DFT results

crystal & symmetry & system & theory & remark & substitution energy [eV] \\
\hline
VIr3 & Pm-3m & Ag substituting for V, 1 in 8 & SCAN+rVV10 & doubtful: it includes the strain energy of another functional's geometry & 4.27 \\
Cd1 Se2 Te1 Zn2 & No. 8 & chlorine at the selenium position (ClSe) (next to 4 Zn), on 1 of 12 sublattice sites & HSE & doubtful: it includes the strain energy of another functional's geometry & 1.49 \\
As1 In2 Sb1 & No. 1 & tin at the antimony position (SnSb) (site 1 of 2), on 1 of 8 sublattice sites & TM & doubtful: it includes the strain energy of another functional's geometry & 0.84 \\
D022 TiAl3 & - & scandium at the aluminum position (ScAl) (site 1 of 2), on 1 of 27 sublattice sites & r2SCAN+SOC & - & 0.57 \\
Sc2C3N6 & R-3c & Ge substituting for C, 1 in 12 & SevenNet-l3i5+D3(BJ) (machine-learned potential) & - & 2.50 \\
Al1 B4 Mg1 & No. 191 & tin at the aluminum position (SnAl), on 1 of 4 sublattice sites & DFT-LDA & doubtful: it includes the strain energy of another functional's geometry & 3.53 \\
Ni2 Si2 Zr1 & No. 139 & indium at the silicon position (InSi), on 1 of 10 sublattice sites & GGA-PBEsol & - & 2.56 \\
Li7TaO6 & R3 & Mn substituting for Li (site 1 of 3), 1 in 14 & GGA-PBEsol & - & 4.11 \\